We ran r2SCAN ΔSCF on an In atom (with a share of the trapped electrons; neighbours O at 2.06, 2.12, 2.46 and 2.51 Å; nearest metal In at 2.96 Å; 1.78 Å from the defect) at an O vacancy (charge 0; the missing O was bonded to 2 In and 1 Zn; nearest metals In at 1.8 Å, In at 1.9 Å, Zn at 2.0 Å, Ga at 3.0 Å and Zn at 3.4 Å) in amorphous InGaZnO4 cooled from the melt at 3 K/ps (remark: not checked against measurements; a learned potential made the glass) and found that its core-level In 3d binding-energy shift (relative to its element's mean in the defect-free film) is -0.36 eV.